DFT results

Calculations on an In atom (neighbours O at 2.05, 2.07, 2.11 and 2.12 Å; nearest metal Zn at 3.09 Å; 2.28 Å from the defect) at an O vacancy (charge +1; the missing O was bonded to 1 In, 1 Ga and 2 Zn; nearest metals Ga at 1.8 Å, Zn at 2.0 Å, In at 2.3 Å, Zn at 2.6 Å and Ga at 3.5 Å) in low-density amorphous InGaZnO4 (5.53 g/cm³) with LAK on r²SCAN geometries (remark: not checked against measurements; a learned potential made the glass; the isotropic part lacks core polarization; this form is never the stable one in HSE06) yield an isotropic ¹¹⁵In hyperfine coupling of 343 MHz, a principal ¹¹⁵In hyperfine value (smallest in size) of 329 MHz, a principal ¹¹⁵In hyperfine value (middle in size) of 332 MHz and a principal ¹¹⁵In hyperfine value (largest in size) of 368 MHz.